DFT results

Compound & Space group & System & observed & Method & Remark & Result \\
\hline
WO3 & Cmcm & -3% uniaxial strain along [100], other dimensions held & - & GGA-PBEsol & doubtful & harmonic average of the effective mass of holes over crystal directions 1.603 m0 \\
cubic cadmium difluoride & - & lattice parameters set to CaF$_{2}$ values & - & GGA-PBE & - & harmonic average of the effective mass of holes over crystal directions 2.746 m0 \\
wurtzite aluminium nitride & P6$_{3}$mc & - & - & revPBE+D3(BJ) & - & harmonic average of the effective mass of holes over crystal directions 0.682 m0 \\
β-antimony(III,V) oxide & - & uniaxial ε_[001] = +1.6%, ε$_{⊥}$ = 0 & - & PBEsol+D3(BJ) & doubtful & harmonic average of the effective mass of holes over crystal directions 2.428 m0 \\
monoclinic Sc$_{2}$AlN$_{3}$ & C2/m & uniaxial strain ε = -3% along [100] & - & GGA-PBEsol & doubtful: the gap is so narrow that the bands may be inverted & harmonic average of the effective mass of holes over crystal directions 0.411 m0 \\
SnBiSbTe$_{4}$ & - & 2D slab, -1.5% equibiaxial in-plane strain & - & WC & - & harmonic average of the effective mass of holes over crystal directions 0.153 m0; strain energy 3.480 meV/atom; mean normal membrane stress (tension positive) -1.618 N/m \\
trigonal ZrGeSi$_{2}$O$_{8}$ & P3 & at a pressure of 4 GPa & - & GLLB-SC & doubtful & harmonic average of the effective mass of holes over crystal directions 3.747 m0 \\
zinc-blende ZnO & - & (111) biaxial strain, ε$_{∥}$ = +3%, ε$_{⊥}$ = 0 & unstrained ZnO (P63mc): hole mass = 0.59 m_e (overall value) & r2SCAN meta-GGA & - & harmonic average of the effective mass of holes over crystal directions 0.546 m0; strain energy 21.64 meV/atom; half-trace of the in-plane stress tensor (compression negative) 9.357 GPa \\
monoclinic SnGeO$_{4}$ & P2$_{1}$/c & - & - & GGA-PBE & - & harmonic average of the effective mass of holes over crystal directions 1.519 m0 \\
monoclinic hafnium zirconate & Pc & +0.5% (100) biaxial strain & - & GGA-PBE & - & harmonic average of the effective mass of holes over crystal directions 1.957 m0; strain energy 0.544 meV/atom; half-trace of the in-plane stress tensor (compression negative) 1.760 GPa \\
monoclinic Ge$_{4}$SSe$_{2}$Te & Cm & - & - & r²SCAN+rVV10 & - & harmonic average of the effective mass of holes over crystal directions 0.883 m0; relative energy vs. the Pm ordering with 44% heteroatomic pairs 0.705 meV/atom \\
rhombohedral sodium indate & R$\bar{3}$m & uniaxial strain ε = +2% along [11$\bar{2}$0] & - & revPBE+D3(BJ) & doubtful & harmonic average of the effective mass of holes over crystal directions 1.696 m0 \\